Calculated properties

When thermal ALD of PtSi on Si-terminated PtSi(011) (b < a < c setting) using PtCl2(CO)2 followed by SiH2Cl2 (doses: 10 Pa for 2 s then 100 Pa for 10 s, with 5 s purges) is calculated with a mean-field microkinetic model on rev-vdW-DF2 (worse than guessing on published processes) (remark: this model missed its lab check; growth from the precursor alone may be false; the model has no sink for the precursor's carbon, so any that stays limits growth; some by-products' volatility is assumed; saturation is unsure, as dense layers rebuild the surface; rests on which adsorbates are assumed to crowd each other; a dose's limit may be the assumed depth at some temperatures), the lower bound of the atomic layer deposition temperature window, scanned over 50–400 °C is 325 °C.
When BuNH2 adsorbed on amorphous Al2O3 with 7.2 OH per nm² (0.90 intact molecules per nm²) is calculated with RPBE-D3//r2SCAN+rVV10 (remark: not checked against measurements; one small patch, and a learned potential made the glass; the surface is metastable, as it has a lower form), the adsorption energy (negative if bound) is -1.61 eV.
When the gas-phase reaction Zr(NMe2)3(NEtMe) → ZrH(NMe2)3 + MeN=CHMe is calculated with ωB97M(2)//PBE0-D3(BJ) (remark: not checked against measurements; the saddle lies below the separated products), the Δ‡H at 298 K (one step) is 157.9 kJ/mol.
When gaseous SeOF4 (name: tetrafluorooxoselenium) is calculated with ωB97X-D3(BJ), the largest F–Se–O bond angle is 124 °.
We ran r2SCAN+rVV10 on a top Sc atom (originally bonded to 6 F) carrying 3 Cl (the surface has 3 F fewer) on ScF3(100) surface at a six-coordinate site (surface area of 1.62 nm² per cell) (remark: a state may be metastable) and found that its Bader net atomic charge (NAC) of Sc is 2.17 e, its Σq_Bader over the ligands is -2.10 e, its distance the Sc atom is displaced outwards is -0.22 Å, its shortest Sc–surface bond length is 1.99 Å and its residual coordination number of the Sc atom to the surface is 3.
When the F(O)–F(i) center in α-quartz SiO2 (charge -1, spin 1/2, about C1 symmetry, nucleus: O with 2 Si at 1.61 to 1.65 Å, 1.65 Å from the atom with the most spin) is calculated with PBEsol on HSE06 geometries (remark: this charge is never the stable one), the isotropic part of the ¹⁷O hyperfine tensor is -58.5 MHz, the ¹⁷O dipolar hyperfine coupling T (A∥ = a_iso + 2T) is -4.01 MHz, the ¹⁷O nuclear quadrupole coupling e²Qq/h is -5.44 MHz and the site spin magnetisation (Voronoi-cell integration) is 0.029 electrons.
When the gas-phase ion-pair formation e⁻ + AlCl2(Me-amd) → AlCl(Me-amd)⁺ + Cl⁻ + e⁻ (Me-amd: N,N'-dimethylacetamidinato) is calculated with B2GP-PLYP-D3(BJ)//ωB97X-D3(BJ) (remark: not checked against measurements), the minimum energy thermochemically required for the reaction at 0 K is 7.30 eV.
We ran DFT-HSE06 on Sr on Ge's site in GeSi3 (space group P-4m2) (an ordered alloy) and found that its nearest-neighbour Sr–Si distance, charge state -2 is 3.01 Å and its Sr dopant offset from the lattice site at q = -2 is 1.09 Å.
When a single gas-phase pair of neutral Ne and Os atoms (lowest-energy state found, zero impact parameter, as a function of c.m. collision energy) is calculated with scalar-relativistic MP2 (remark: not checked against measurements; lacks spin-orbit coupling, which matters here), the minimum interatomic separation R_min in a collision at 1 eV is 2.130 Å, the minimum interatomic separation R_min in a collision at 3 eV is 1.795 Å, the minimum interatomic separation R_min in a collision at 10 eV is 1.478 Å, the minimum interatomic separation R_min in a collision at 30 eV is 1.218 Å and the minimum interatomic separation R_min in a collision at 100 eV is 0.953 Å.
We ran RPBE//rev-vdW-DF2 on the reaction PF3* → PF2* + F* on Si-terminated MnP-type RhSi(011) (axes b < a < c) (remark: not checked against measurements) and found that its reaction energy relative to isolated adsorbed species, without coadsorbate interactions is -0.83 eV.
When N_O in amorphous In-Ga oxide (In:Ga = 2:1) (O site, original bond lengths Ga–O 1.85 Å, In–O 2.17 Å, In–O 2.18 Å, Ga–O 2.23 Å) is calculated with HSE06 (relaxed in HSE06) (remark: a learned potential made the glass; not checked against measurements, and a related check on crystals missed; the RPA puts such levels lower in energy; one site in one model), the E_CBM - E(+1/-1) is 0.65 eV.
We ran CCSD(T)//ωB97X-D3(BJ) on the gas-phase dissociative electron attachment e⁻ + EtNH2 → NHEt⁻ + H (parent molecule: ethylamine) (remark: not checked against measurements) and found that its minimum energy thermochemically required for the reaction at 0 K is 3.62 eV.
When Al in place of Hf at the 180° domain wall on (010) in polar orthorhombic (Pca21) HfO2 (with the tetragonal pattern reversed and the polar layers in register, which is locally Pbca, at -2% biaxial strain across the polar axis, charge -1, defect at (0, 0, 0) of the non-polar parent's cell, one defect per 52 Å² of wall) is calculated with r2SCAN+rVV10 (remark: not checked against measurements; uncorrected for its images' field, which can attract the wall), the defect–domain-wall binding energy (positive = attractive) is 0.019 eV and the unsigned energy difference of the defect between the two domains is 0.000 eV.
When Al(N(CH3)2) adsorbed on Al-terminated θ-CuAl2(001) precovered with 13.7 O per nm² (in-plane cell area 1.46 nm²) is calculated with rev-vdW-DF2 (remark: this method missed its lab check on clean surfaces; the surface itself rearranges; the layer rearranges into a lower form than its reference; may include a further rebuilding of the surface), the formation energy ΔE_f with respect to solid aluminum and gaseous CH4, NH3 and H2 is 0.27 eV and the change in adsorption energy relative to the clean surface (positive = weaker binding) is -0.68 eV.
We ran rev-vdW-DF2 on the reaction CCHCHCCC* → CCHCHC* + C2* on Al/Ir-terminated IrAl(110) (remark: this method missed its lab check) and found that its activation energy from the adsorbed reactant is 1.67 eV.
When SiCl on the Si-terminated C49-TiSi2(021) surface (a < c < b) is calculated with rev-vdW-DF2, the nearest-neighbour distance from adsorbate Si to surface Si is 2.51 Å, the nearest surface Ti distance from adsorbate Si is 2.68 Å and the Si–Cl bond length in the adsorbate is 2.09 Å.